ordered In₀.₅Ga₀.₅As (space group I4̄2m), neutral As-on-Ga antisite defect (As_Ga) (site 1 of 2), 32-atom cell, from the pure elements by rev-vdW-DF2 (remark: doubtful: it includes the strain energy of another functional's geometry) => ΔE_f 2.0 eV
TiW₂NbSe₈ (space group P6̄m2), neutral Ti-on-W antisite defect (Ti_W), 36-atom cell, from the pure elements by MS-B86bl (remark: doubtful: it includes the strain energy of another functional's geometry) => ΔE_f -1.0 eV